Calculated properties

In2BiSbTe4 in C2/m, monoclinic; PBEsol; Hill-averaged shear modulus GH: 25.28 GPa; E_Hill: 62.58 GPa; Poisson's ratio νH in the Hill approximation: 0.238; aggregate compressional wave velocity VP: 3.224 km/s; transverse elastic wave velocity in the polycrystal: 1.891 km/s; Debye temperature (elastic): 197.7 K
Ag3Zn3Ge2 in Pmm2, +2.4% biaxial strain in the (001) plane, other dimensions held; PBE (remark: doubtful); ΔE vs. the undeformed cell: 8.941 meV atom⁻¹
Si6GeSn5 in Cm, +6.75% shear strain between [010] and [001]; PBEsol; mean NN distance: 2.461 angstrom; shortest Sn–X distance (X in the first shell): 2.570 angstrom; longest Sn–neighbour distance in the first coordination sphere: 2.838 angstrom
ordered Si0.75Ge0.25O2 in C2, monoclinic; PBEsol; average volume per atom: 15 A^3/atom
Ti2GeO2 in I-4m2, tetragonal; PBE+D3(BJ); theoretical VBM–CBM gap: 0.0 eV
ZrSiC2 in P3m1, trigonal; PBE; conduction-band effective mass: 0.93 m_e
CdMg2Sn in F-43m, cubic; PBE (remark: doubtful); DOS within ~0.2 eV of EF: 0.421 states/eV per atom
HfS2, atomically thin sheet; HSE06@PBE; E_vac − E_VBM: 7.0 eV
AuAlOSe in R3m, rhombohedral; PBE+D3; DOS within ~0.2 eV of EF: 0.281 states/eV per atom; mean Fermi speed: 8.557 10⁵ m/s
K2SeBr6 in Fm-3m, cubic, uniaxial strain ε = +1% along [110]; LDA; ΔE vs. the undeformed cell: 0.196 meV atom⁻¹; axial stress under uniaxial loading (tensile positive): 0.247 GPa
InSc3O6 in Cm; r2SCAN+rVV10 (remark: doubtful: it includes the strain energy of another functional's geometry); ΔHf: -3.4 eV atom⁻¹
La2ScTi in Pmm2, orthorhombic; PBEsol; DOS within ~0.2 eV of EF: 1.942 states/eV per atom; mean Fermi speed: 1.714 10⁵ m/s
Ba2OI2 in Cmmm, -1% uniaxial strain along [010]; WC; theoretical VBM–CBM gap: 2.6 eV
ordered Sn0.5Ge0.5Te in R-3m, rhombohedral; HSE06; theoretical minimum direct energy gap: 0.373 eV
BaRuBi2 in I4/mmm, tetragonal; SevenNet-l3i5 (machine-learned potential); Hill-averaged shear modulus GH: 15.32 GPa; E_Hill: 41.24 GPa; elastic stiffness c11: 83.61 GPa; elastic stiffness c12: 45.45 GPa; elastic stiffness c13: 31.12 GPa; elastic stiffness c33: 46.66 GPa
Pd3Li in Pm-3m, cubic; PBE; average volume per atom: 15 A^3/atom
Ge3SSeTe in P3m1; PBE; theoretical VBM–CBM gap: 0.4 eV
Ba2TiSnO6 in P4/mmm, +3% biaxial strain in the (001) plane; r2SCAN+rVV10; ΔE vs. the undeformed cell: 22.51 meV atom⁻¹; direction-averaged in-plane stress σip (positive for tension): 8.902 GPa
L12 Pt3Ni in Pm-3m; SevenNet-0 (machine-learned potential); aggregate compressional wave velocity VP: 4.232 km/s; transverse elastic wave velocity in the polycrystal: 1.891 km/s; Debye temperature (elastic): 260.2 K
La2TeO6 in R-3, rhombohedral; PBE (remark: doubtful); εs: 27
AlCoPtNi in Pmmm, orthorhombic, uniaxial strain ε = +1% along [001]; PET-OMat-S (machine-learned potential); ΔE vs. the undeformed cell: 0.452 meV atom⁻¹; axial stress under uniaxial loading (tensile positive): 1.170 GPa
Ni6WO12 in R-3, rhombohedral; PBE+U; average volume per atom: 10 A^3/atom
InGaMgO4 in R3m, rhombohedral, +3% biaxial strain in (0001), no Poisson relaxation; PBEsol; mean NN distance: 2.018 angstrom; shortest In–X distance (X in the first shell): 2.235 angstrom; longest In–neighbour distance in the first coordination sphere: 2.259 angstrom
NaGe2N3 in Cmc21, orthorhombic, [010] axis strained by -2.25%, remaining dimensions unchanged; PBE; mean NN distance: 1.917 angstrom; shortest Ge–X distance (X in the first shell): 1.808 angstrom; longest Ge–neighbour distance in the first coordination sphere: 1.888 angstrom
Bi3SbS3Te3, sheet; HSE06@PBE (remark: doubtful); E_vac − E_VBM: 6.0 eV
Mg3O2S in P-3m1, trigonal; revTPSS; ΔHf: -2.2 eV atom⁻¹
Sn2Ge5Si5 in P3m1, +1% uniaxial strain along [11-20]; PBE; unit-cell parameter a: 4.095 angstrom; c-axis length: 20.04 angstrom; crystallographic density Dx: 4.201 g/cm^3; mean NN distance: 2.467 angstrom; shortest Si–X distance (X in the first shell): 2.353 angstrom; longest Si–neighbour distance in the first coordination sphere: 2.623 angstrom
Ti2Zr2MoC5 in R3m, +3% biaxial strain in the (0001) plane; WC; DOS within ~0.2 eV of EF: 0.291 states/eV per atom
ordered Ga0.5Al0.5Sb in R3m, rhombohedral; HSE06@PBE; theoretical VBM–CBM gap: 0.9 eV
ordered MoS0.5Se1.5 in P3m1, trigonal, sheared by +1.5% between the [1-100] and [11-20] axes; PBE+D3(BJ) (remark: doubtful); conduction-band effective mass: 0.55 m_e
calcite-type ZnCO3, at 20 GPa; GW (G₀W₀@PBE); theoretical VBM–CBM gap: 6.5 eV
ScNi2F8 in I-42m, tetragonal; r²SCAN; magnetic moment per atom: 0.5 μB/atom